## PtAg6Au12 (R-3)
DFT-r2SCAN results
mean Bader charge (Pt): -0.29 e
mean Bader charge (Ag): 0.22 e
mean Bader charge (Au): -0.09 e

## Hf₂MoAl₃ (R3̄m)
DFT-r2SCAN results
mean Bader charge (Hf): 1.17 e
mean Bader charge (Mo): -2.68 e
mean Bader charge (Al): 0.11 e

## PtScTaO₆ (P4₂nm)
DFT-r2SCAN results
mean Bader charge (Pt): 1.72 e
mean Bader charge (Sc): 2.14 e
mean Bader charge (Ta): 3.03 e
mean Bader charge (O): -1.15 e

## CuScAs₂O₇ (C2)
DFT-r2SCAN results
mean Bader charge (Cu): 0.83 e
mean Bader charge (Sc): 2.18 e
mean Bader charge (As): 2.85 e
mean Bader charge (O): -1.25 e

## FrAgF₆ (R3̄m)
DFT-r2SCAN results
mean Bader charge (Fr): 1.01 e
mean Bader charge (Ag): 2.02 e
mean Bader charge (F): -0.50 e

## Rb₂USe₂S₂ (Immm)
r2SCAN+rVV10 results
mean Bader charge (Rb): 0.82 e
mean Bader charge (U): 2.05 e
mean Bader charge (Se): -0.92 e
mean Bader charge (S): -0.93 e

## CsNaHgSe (P4/nmm)
r2SCAN+rVV10 results
mean Bader charge (Cs): 0.73 e
mean Bader charge (Na): 0.81 e
mean Bader charge (Hg): -0.04 e
mean Bader charge (Se): -1.50 e

## Mg₄IrPdGe₂ (P6̄m2)
DFT-r2SCAN results
mean Bader charge (Mg): 1.55 e
mean Bader charge (Ir): -3.05 e
mean Bader charge (Pd): -2.15 e
mean Bader charge (Ge): -0.50 e

## K₃Mg₂CdCl₉ (P3̄m1)
r2SCAN+rVV10 results
mean Bader charge (K): 0.90 e
mean Bader charge (Mg): 1.74 e
mean Bader charge (Cd): 1.25 e
mean Bader charge (Cl): -0.83 e

## Ca₂Ir₂Sn₃ (C2/m)
DFT-r2SCAN results
mean Bader charge (Ca): 1.39 e
mean Bader charge (Ir): -1.56 e
mean Bader charge (Sn): 0.11 e

## RaCrTeO₆ (C2)
DFT-r2SCAN results
mean Bader charge (Ra): 1.75 e
mean Bader charge (Cr): 2.07 e
mean Bader charge (Te): 3.38 e
mean Bader charge (O): -1.20 e

## Y2Au4InGa3 (P-4m2)
DFT-r2SCAN results
mean Bader charge (Y): 1.81 e
mean Bader charge (Au): -1.21 e
mean Bader charge (In): 0.44 e
mean Bader charge (Ga): 0.26 e

## Zr₆C₅ (C2/m)
DFT-r2SCAN results
mean Bader charge (Zr): 1.76 e
mean Bader charge (C): -2.11 e

## Nd3InS6 (Pnnm)
DFT-r2SCAN results
mean Bader charge (Nd): 1.96 e
mean Bader charge (In): 1.44 e
mean Bader charge (S): -1.22 e

## EuBiSb (Cmcm)
r2SCAN+rVV10 results
mean Bader charge (Eu): 1.28 e
mean Bader charge (Bi): -0.48 e
mean Bader charge (Sb): -0.80 e

## LiC₅H₃O₂N₄·2H₂O (P1)
r2SCAN+rVV10 results
mean Bader charge (Li): 0.90 e
mean Bader charge (C): 1.18 e
mean Bader charge (O): -1.30 e
mean Bader charge (N): -1.33 e
mean Bader charge (H): 0.53 e

## Sc₈IrCu₂ (C2/m)
DFT-r2SCAN results
mean Bader charge (Sc): 1.24 e
mean Bader charge (Ir): -3.97 e
mean Bader charge (Cu): -2.96 e

## LaRu₂PdGa₄ (R3̄m)
DFT-r2SCAN results
mean Bader charge (La): 1.47 e
mean Bader charge (Ru): -0.79 e
mean Bader charge (Pd): -0.53 e
mean Bader charge (Ga): 0.16 e

## Na₃Cd₂TcO₆ (C2/m)
DFT-r2SCAN results
mean Bader charge (Na): 0.87 e
mean Bader charge (Cd): 1.24 e
mean Bader charge (Tc): 2.31 e
mean Bader charge (O): -1.23 e

## PdPtAu₁₄ (Amm2)
DFT-r2SCAN results
mean Bader charge (Pd): 0.09 e
mean Bader charge (Pt): -0.14 e
mean Bader charge (Au): 0.00 e

## Cs₄BaSn₃Se₉ (R3)
r2SCAN+rVV10 results
mean Bader charge (Cs): 0.80 e
mean Bader charge (Ba): 1.47 e
mean Bader charge (Sn): 1.25 e
mean Bader charge (Se): -0.94 e

## SrIr2GaSn (P4/nmm)
DFT-r2SCAN results
mean Bader charge (Sr): 1.42 e
mean Bader charge (Ir): -1.20 e
mean Bader charge (Ga): 0.48 e
mean Bader charge (Sn): 0.50 e

## CsSbH₂Cl₈ (P1̄)
r2SCAN+rVV10 results
mean Bader charge (Cs): 0.89 e
mean Bader charge (Sb): 2.36 e
mean Bader charge (H): 0.36 e
mean Bader charge (Cl): -0.50 e

## Yb₂FeAl₃ (R3̄m)
DFT-r2SCAN results
mean Bader charge (Yb): 1.20 e
mean Bader charge (Fe): -1.06 e
mean Bader charge (Al): -0.44 e